DFT results

surface reaction NH₃(ads) + F(ads) → NH₂(ads) + HF(ads) on Ir(211) bearing 12.8 preadsorbed F per nm², 1.09 nm² cell by r2SCAN+rVV10//rev-vdW-DF2 (remark: the same calculation in rev-vdW-DF2 missed its lab check on clean surfaces' barriers; the layer rearranges into a higher form than its reference, and a lower one may exist) => activation energy relative to the separately adsorbed reactants 0.92 eV